Calculated properties

Calculations on Ba2PtCu [R3m] with r2SCAN+rVV10 yield a total magnetic moment per atom of 0.00 μB/atom.